Simulation summary

Q: What does r2SCAN+U fit to orders give for Cl2 Fe3 O4 Sr2 (I4/mmm, No. 139) (transition: Curie)?
A: The Weiss constant from a fit to ordered spin states is -325 K.

Task: estimate the r2SCAN fit to orders result for Al1 S4 V2 (I41md, No. 109) (transition: Néel).
Answer: Weiss constant from a fit to ordered spin states 98 K, magnon band width W_mag (fit to spin configurations) 166 meV and spin-wave speed c from a spin model fitted to the energies of magnetic orderings 16.3 km s⁻¹

Task: estimate the r2SCAN+U+rVV10 fit to orders result for Br4 Cr1 V1 (C2/c, No. 15) (transition: Néel).
Answer: Weiss constant from a fit to ordered spin states -40 K, magnon band width W_mag (fit to spin configurations) 16 meV and spin-wave speed c from a spin model fitted to the energies of magnetic orderings 3.5 km s⁻¹

Task: estimate the r2SCAN+U fit to orders result for TlFeO2 (R-3c) (transition: Néel).
Answer: Weiss constant from a fit to ordered spin states -1299 K, magnon band width W_mag (fit to spin configurations) 126 meV and spin-wave speed c from a spin model fitted to the energies of magnetic orderings 43.8 km s⁻¹